DFT results

At the PBEsol level, ordered In₀.₅Ga₀.₅N (I-42d) (+1% isotropic strain within the (001) plane) shows an atomic volume of 13.4 Å^3/atom.